Computed values

Calculations on amorphous Hf57Si24Mg19 oxide with r2SCAN+rVV10 (remark: a learned potential made the glass) yield a vibrational specific heat (harmonic, T = 500 K) of 0.426 kJ/(kg K) and a vibrational specific heat (harmonic, T = 600 K) of 0.444 kJ/(kg K).
Calculations on amorphous Ge0.35Sb0.31Se0.25S0.09 with r2SCAN+rVV10 (remark: a learned potential made the glass) yield a vibrational specific heat (harmonic, T = 500 K) of 0.285 kJ/(kg K) and a vibrational specific heat (harmonic, T = 600 K) of 0.287 kJ/(kg K).
With r2SCAN+rVV10, we obtain for amorphous silicon-carbon-hydrogen (13 at.% Si, 73 at.% C and 14 at.% H, mass density 2.051 g cm⁻³) (remark: a learned potential made the glass) a vibrational specific heat (harmonic, T = 100 K) of 0.191 kJ/(kg K), a vibrational specific heat (harmonic, T = 150 K) of 0.353 kJ/(kg K), a vibrational specific heat (harmonic, T = 200 K) of 0.516 kJ/(kg K), a vibrational specific heat (harmonic, T = 250 K) of 0.672 kJ/(kg K), a vibrational specific heat (harmonic, T = 300 K) of 0.815 kJ/(kg K) and a vibrational specific heat (harmonic, T = 400 K) of 1.06 kJ/(kg K).
With r2SCAN meta-GGA, we obtain for amorphous Co51B32Fe17 (remark: a learned potential made the glass) a vibrational specific heat (harmonic, T = 100 K) of 0.224 kJ/(kg K), a vibrational specific heat (harmonic, T = 150 K) of 0.329 kJ/(kg K), a vibrational specific heat (harmonic, T = 200 K) of 0.398 kJ/(kg K), a vibrational specific heat (harmonic, T = 250 K) of 0.445 kJ/(kg K), a vibrational specific heat (harmonic, T = 300 K) of 0.477 kJ/(kg K) and a vibrational specific heat (harmonic, T = 400 K) of 0.516 kJ/(kg K).
Calculations on amorphous carbon-hydrogen (73 at.% C and 27 at.% H, mass density 2.692 g cm⁻³) with r2SCAN+rVV10 (remark: a learned potential made the glass; the glass is under strong stress) yield a vibrational specific heat (harmonic, T = 100 K) of 0.0751 kJ/(kg K), a vibrational specific heat (harmonic, T = 150 K) of 0.196 kJ/(kg K), a vibrational specific heat (harmonic, T = 200 K) of 0.354 kJ/(kg K), a vibrational specific heat (harmonic, T = 250 K) of 0.533 kJ/(kg K), a vibrational specific heat (harmonic, T = 300 K) of 0.720 kJ/(kg K) and a vibrational specific heat (harmonic, T = 400 K) of 1.08 kJ/(kg K).
Calculations on amorphous Zr0.64Cu0.36 with r2SCAN meta-GGA (remark: a learned potential made the glass) yield a vibrational specific heat (harmonic, T = 500 K) of 0.302 kJ/(kg K) and a vibrational specific heat (harmonic, T = 600 K) of 0.303 kJ/(kg K).
Calculations on amorphous Si0.5K0.29B0.21O1.46 with r2SCAN+rVV10 (remark: a learned potential made the glass) yield a vibrational specific heat (harmonic, T = 500 K) of 0.959 kJ/(kg K) and a vibrational specific heat (harmonic, T = 600 K) of 1.02 kJ/(kg K).
Calculations on amorphous Sn0.75Ga0.13Zn0.12O1.81 with r2SCAN+rVV10 (remark: a learned potential made the glass) yield a vibrational specific heat (harmonic, T = 100 K) of 0.165 kJ/(kg K), a vibrational specific heat (harmonic, T = 150 K) of 0.246 kJ/(kg K), a vibrational specific heat (harmonic, T = 200 K) of 0.310 kJ/(kg K), a vibrational specific heat (harmonic, T = 250 K) of 0.358 kJ/(kg K), a vibrational specific heat (harmonic, T = 300 K) of 0.393 kJ/(kg K) and a vibrational specific heat (harmonic, T = 400 K) of 0.438 kJ/(kg K).
Calculations on amorphous silicon-boron-hydrogen (62 at.% Si, 16 at.% B and 22 at.% H, mass density 1.981 g cm⁻³) with r2SCAN+rVV10 (remark: a learned potential made the glass) yield a vibrational specific heat (harmonic, T = 100 K) of 0.326 kJ/(kg K), a vibrational specific heat (harmonic, T = 150 K) of 0.516 kJ/(kg K), a vibrational specific heat (harmonic, T = 200 K) of 0.667 kJ/(kg K), a vibrational specific heat (harmonic, T = 250 K) of 0.781 kJ/(kg K), a vibrational specific heat (harmonic, T = 300 K) of 0.867 kJ/(kg K) and a vibrational specific heat (harmonic, T = 400 K) of 0.980 kJ/(kg K).
Calculations on amorphous Si-N (7 at.% N, balance Si, mass density 2.336 g cm⁻³) with r2SCAN+rVV10 (remark: a learned potential made the glass) yield a vibrational specific heat (harmonic, T = 500 K) of 0.837 kJ/(kg K) and a vibrational specific heat (harmonic, T = 600 K) of 0.861 kJ/(kg K).
With r2SCAN+rVV10, we obtain for amorphous Si19.1Na7.4P5.9B4.4O63.2 (remark: a learned potential made the glass) a vibrational specific heat (harmonic, T = 500 K) of 1.01 kJ/(kg K) and a vibrational specific heat (harmonic, T = 600 K) of 1.07 kJ/(kg K).
With r2SCAN+rVV10, we obtain for amorphous Al0.57Sr0.43O1.28 (remark: a learned potential made the glass) a vibrational specific heat (harmonic, T = 100 K) of 0.241 kJ/(kg K), a vibrational specific heat (harmonic, T = 150 K) of 0.353 kJ/(kg K), a vibrational specific heat (harmonic, T = 200 K) of 0.440 kJ/(kg K), a vibrational specific heat (harmonic, T = 250 K) of 0.508 kJ/(kg K), a vibrational specific heat (harmonic, T = 300 K) of 0.561 kJ/(kg K) and a vibrational specific heat (harmonic, T = 400 K) of 0.632 kJ/(kg K).
Calculations on amorphous SnInGaOx (Sn:In:Ga = 48:30:22) with r2SCAN+rVV10 (remark: a learned potential made the glass) yield a vibrational specific heat (harmonic, T = 500 K) of 0.454 kJ/(kg K) and a vibrational specific heat (harmonic, T = 600 K) of 0.469 kJ/(kg K).
With r2SCAN+rVV10, we obtain for amorphous Zr54La46 oxynitride with 11% N (remark: a learned potential made the glass) a vibrational specific heat (harmonic, T = 100 K) of 0.173 kJ/(kg K), a vibrational specific heat (harmonic, T = 150 K) of 0.255 kJ/(kg K), a vibrational specific heat (harmonic, T = 200 K) of 0.314 kJ/(kg K), a vibrational specific heat (harmonic, T = 250 K) of 0.355 kJ/(kg K), a vibrational specific heat (harmonic, T = 300 K) of 0.384 kJ/(kg K) and a vibrational specific heat (harmonic, T = 400 K) of 0.419 kJ/(kg K).
With r2SCAN+rVV10, we obtain for amorphous La0.76Sc0.24Ox (remark: a learned potential made the glass) a vibrational specific heat (harmonic, T = 500 K) of 0.416 kJ/(kg K) and a vibrational specific heat (harmonic, T = 600 K) of 0.424 kJ/(kg K).
Calculations on amorphous Al0.66La0.34Ox with r2SCAN+rVV10 (remark: a learned potential made the glass) yield a vibrational specific heat (harmonic, T = 100 K) of 0.192 kJ/(kg K), a vibrational specific heat (harmonic, T = 150 K) of 0.295 kJ/(kg K), a vibrational specific heat (harmonic, T = 200 K) of 0.380 kJ/(kg K), a vibrational specific heat (harmonic, T = 250 K) of 0.446 kJ/(kg K), a vibrational specific heat (harmonic, T = 300 K) of 0.497 kJ/(kg K) and a vibrational specific heat (harmonic, T = 400 K) of 0.565 kJ/(kg K).
With r2SCAN+rVV10, we obtain for amorphous Se0.81Ge0.09As0.05In0.05 (remark: a learned potential made the glass) a vibrational specific heat (harmonic, T = 500 K) of 0.306 kJ/(kg K) and a vibrational specific heat (harmonic, T = 600 K) of 0.308 kJ/(kg K).
Calculations on amorphous Zr0.52Ba0.33Hf0.15O1.67 with r2SCAN+rVV10 (remark: a learned potential made the glass) yield a vibrational specific heat (harmonic, T = 500 K) of 0.415 kJ/(kg K) and a vibrational specific heat (harmonic, T = 600 K) of 0.426 kJ/(kg K).
Calculations on amorphous Te0.58Se0.26As0.16 with r2SCAN+rVV10 (remark: a learned potential made the glass) yield a vibrational specific heat (harmonic, T = 100 K) of 0.188 kJ/(kg K), a vibrational specific heat (harmonic, T = 150 K) of 0.210 kJ/(kg K), a vibrational specific heat (harmonic, T = 200 K) of 0.220 kJ/(kg K), a vibrational specific heat (harmonic, T = 250 K) of 0.225 kJ/(kg K), a vibrational specific heat (harmonic, T = 300 K) of 0.227 kJ/(kg K) and a vibrational specific heat (harmonic, T = 400 K) of 0.230 kJ/(kg K).
Calculations on amorphous Co0.74B0.2P0.06 with r2SCAN meta-GGA (remark: a learned potential made the glass) yield a vibrational specific heat (harmonic, T = 500 K) of 0.493 kJ/(kg K) and a vibrational specific heat (harmonic, T = 600 K) of 0.501 kJ/(kg K).
Calculations on amorphous Ti0.82La0.18O1.91 with r2SCAN+rVV10 (remark: a learned potential made the glass) yield a vibrational specific heat (harmonic, T = 500 K) of 0.680 kJ/(kg K) and a vibrational specific heat (harmonic, T = 600 K) of 0.704 kJ/(kg K).
With r2SCAN+rVV10, we obtain for amorphous Ge44In11Se27Te18 (remark: a learned potential made the glass) a vibrational specific heat (harmonic, T = 500 K) of 0.276 kJ/(kg K) and a vibrational specific heat (harmonic, T = 600 K) of 0.278 kJ/(kg K).
With r2SCAN+rVV10, we obtain for amorphous Te0.85Sn0.15 (remark: a learned potential made the glass) a vibrational specific heat (harmonic, T = 100 K) of 0.171 kJ/(kg K), a vibrational specific heat (harmonic, T = 150 K) of 0.184 kJ/(kg K), a vibrational specific heat (harmonic, T = 200 K) of 0.190 kJ/(kg K), a vibrational specific heat (harmonic, T = 250 K) of 0.192 kJ/(kg K), a vibrational specific heat (harmonic, T = 300 K) of 0.194 kJ/(kg K) and a vibrational specific heat (harmonic, T = 400 K) of 0.195 kJ/(kg K).
With r2SCAN meta-GGA, we obtain for amorphous Zr68Nb22B10 (remark: a learned potential made the glass) a vibrational specific heat (harmonic, T = 100 K) of 0.198 kJ/(kg K), a vibrational specific heat (harmonic, T = 150 K) of 0.239 kJ/(kg K), a vibrational specific heat (harmonic, T = 200 K) of 0.260 kJ/(kg K), a vibrational specific heat (harmonic, T = 250 K) of 0.272 kJ/(kg K), a vibrational specific heat (harmonic, T = 300 K) of 0.279 kJ/(kg K) and a vibrational specific heat (harmonic, T = 400 K) of 0.287 kJ/(kg K).
With r2SCAN+rVV10, we obtain for amorphous silicon-nitrogen-hydrogen (65 at.% Si, 16 at.% N and 19 at.% H, mass density 2.004 g cm⁻³) (remark: a learned potential made the glass) a vibrational specific heat (harmonic, T = 100 K) of 0.289 kJ/(kg K), a vibrational specific heat (harmonic, T = 150 K) of 0.464 kJ/(kg K), a vibrational specific heat (harmonic, T = 200 K) of 0.605 kJ/(kg K), a vibrational specific heat (harmonic, T = 250 K) of 0.714 kJ/(kg K), a vibrational specific heat (harmonic, T = 300 K) of 0.796 kJ/(kg K) and a vibrational specific heat (harmonic, T = 400 K) of 0.908 kJ/(kg K).
Calculations on amorphous aluminum barium magnesium silicon oxynitride (Al0.46Ba0.2Mg0.19Si0.15O1.073N0.204) with r2SCAN+rVV10 (remark: a learned potential made the glass) yield a vibrational specific heat (harmonic, T = 500 K) of 0.703 kJ/(kg K) and a vibrational specific heat (harmonic, T = 600 K) of 0.735 kJ/(kg K).
With r2SCAN+rVV10, we obtain for amorphous Se0.43Ge0.38Ga0.19 (remark: a learned potential made the glass) a vibrational specific heat (harmonic, T = 100 K) of 0.225 kJ/(kg K), a vibrational specific heat (harmonic, T = 150 K) of 0.273 kJ/(kg K), a vibrational specific heat (harmonic, T = 200 K) of 0.297 kJ/(kg K), a vibrational specific heat (harmonic, T = 250 K) of 0.309 kJ/(kg K), a vibrational specific heat (harmonic, T = 300 K) of 0.316 kJ/(kg K) and a vibrational specific heat (harmonic, T = 400 K) of 0.323 kJ/(kg K).
Calculations on amorphous Si-N (18 at.% N, balance Si, mass density 2.577 g cm⁻³) with r2SCAN+rVV10 (remark: a learned potential made the glass) yield a vibrational specific heat (harmonic, T = 100 K) of 0.261 kJ/(kg K), a vibrational specific heat (harmonic, T = 150 K) of 0.425 kJ/(kg K), a vibrational specific heat (harmonic, T = 200 K) of 0.553 kJ/(kg K), a vibrational specific heat (harmonic, T = 250 K) of 0.648 kJ/(kg K), a vibrational specific heat (harmonic, T = 300 K) of 0.717 kJ/(kg K) and a vibrational specific heat (harmonic, T = 400 K) of 0.806 kJ/(kg K).
With r2SCAN+rVV10, we obtain for amorphous boron-nitrogen-hydrogen (46 at.% B, 16 at.% N and 38 at.% H, mass density 1.966 g cm⁻³) (remark: a learned potential made the glass) a vibrational specific heat (harmonic, T = 500 K) of 1.89 kJ/(kg K) and a vibrational specific heat (harmonic, T = 600 K) of 2.13 kJ/(kg K).
With r2SCAN+rVV10, we obtain for amorphous Sc37Hf35Zr28 oxynitride with 12% N (remark: a learned potential made the glass) a vibrational specific heat (harmonic, T = 100 K) of 0.150 kJ/(kg K), a vibrational specific heat (harmonic, T = 150 K) of 0.236 kJ/(kg K), a vibrational specific heat (harmonic, T = 200 K) of 0.304 kJ/(kg K), a vibrational specific heat (harmonic, T = 250 K) of 0.354 kJ/(kg K), a vibrational specific heat (harmonic, T = 300 K) of 0.389 kJ/(kg K) and a vibrational specific heat (harmonic, T = 400 K) of 0.434 kJ/(kg K).
Calculations on amorphous Fe0.54Co0.24B0.22 with r2SCAN meta-GGA (remark: a learned potential made the glass) yield a vibrational specific heat (harmonic, T = 500 K) of 0.502 kJ/(kg K) and a vibrational specific heat (harmonic, T = 600 K) of 0.511 kJ/(kg K).
Calculations on amorphous Sn0.65In0.29W0.06O1.92 with r2SCAN+rVV10 (remark: a learned potential made the glass) yield a vibrational specific heat (harmonic, T = 500 K) of 0.427 kJ/(kg K) and a vibrational specific heat (harmonic, T = 600 K) of 0.441 kJ/(kg K).